Calculated properties

| Compound | System | Functional | Remark | Stable charge with the Fermi level at the VBM of monolayer WS2 [e] | Stable charge with the Fermi level at the CBM of monolayer WS2 [e] |
|---|---|---|---|---|---|
| an S vacancy near the interface of amorphous HfO2 on monolayer WS2 | 1.5 Å into the monolayer WS2 from interface 2, at a site bonded to 3 W | TASK | one site in one model; shallow levels aren't counted | 0.00 | -1 |